Calculated properties

HSE06 on r2SCAN+rVV10 geometries predicts that O-deficient Y-doped monoclinic ZrO2 (P21/c), 6.25% of cations replaced by Y, 1.56% of O sites vacant to balance the dopant and 3.12% more vacant and uncompensated (no applied stress, one SQS realization with cell contents Zr30Y2O61) (remark: not checked against measurements) has a calculated band gap (counting any defect levels) of 2.05 eV.

LDA gives the rock-salt phase of Al0.67Sc0.33N containing 18.8 at.% Ca (cation basis) with a compensating N-site vacancy fraction of 6.25% (no applied stress, one SQS realization with cell contents Al23Sc16Ca9N45) (remark: the same calculation in HSE06 missed its lab check) a calculated band gap (counting any defect levels) of 0.77 eV.

HSE06 on r2SCAN+rVV10 geometries gives the polar Pca2₁ phase of HfO2 with 6.25 cat.% Te (stress-free, single Hf30Te2O64 special quasirandom structure, lowest-barrier path found without constraints for polarization reversal in 32 formula units) a calculated band gap (at the transition state) of 4.78 eV.

r2SCAN predicts that antipolar orthorhombic (Pbca) ZrO2 with Sc on 6.25% of the cation sites and compensating vacancies on 1.56% of the O sites (clamped to the polar phase's (111) plane at +1% biaxial strain, in its own lowest orientation, one quasi-random Zr30Sc2O63 cell) (remark: not checked against measurements) has a calculated band gap (counting any defect levels) of 3.97 eV.

PBEsol predicts that a periodic (110) heterostructure of alternating B1-phase SrO and BaO layers (period: 1 + 1 cation planes, stress: zero, space group: P4mm) (remark: not checked against measurements) has a calculated band gap of 2.24 eV.

HSE06 on r2SCAN+rVV10 geometries predicts that ZnO (wurtzite), Sr content 16.7% of cation sites (stress-free, single Zn40Sr8O48 special quasirandom structure, lowest-barrier path found without constraints for polarization reversal in 48 formula units) has a calculated band gap (at the transition state) of 2.80 eV.

HSE06 on r2SCAN+rVV10 geometries gives the polar Pca2₁ phase of Hf0.5Zr0.5O2 with 6.25 cat.% Ge (zero stress, one Hf15Zr15Ge2O64 SQS supercell, coherent switching, oxygen moving across the cation planes, Pbcm pathway) a calculated band gap (at the transition state) of 5.25 eV.

HSE06 on r2SCAN+rVV10 geometries predicts that manganese-doped ZrO2, antipolar orthorhombic phase (Pbca), 6.25% of cation sites doped, 3.12% of oxygen sites vacant as compensation (no applied stress, one SQS realization with cell contents Zr30Mn2O62) (remark: not checked against measurements) has a calculated band gap (counting any defect levels) of 3.64 eV.